Crystal	Symmetry	Theory	Elastic constant C11 [GPa]	Elastic constant C12 [GPa]	Elastic constant C13 [GPa]	Elastic constant C22 [GPa]	Elastic constant C23 [GPa]	Elastic constant C33 [GPa]
Al₂Pd₄Ti₃	C2/m, monoclinic	r2SCAN meta-GGA	238	140	97.7	218	105	275
In₅RbS₈	C2/m, monoclinic	r2SCAN meta-GGA	93.3	33.7	22.2	96.2	19.6	67.1